First-principles data

compound  symmetry  functional  static refractive index n(0)  optical permittivity ε_opt  optical constant n at 589 nm  optical birefringence (λ → ∞)  optical anisotropy Δn (589 nm)  direct absorption edge (α = 1 μm⁻¹) [eV]
Pu₂SeS₂  Immm  r2SCAN+rVV10 shifted to the HSE06 gap  2.48  6.16  2.92  0.157  0.321  1.99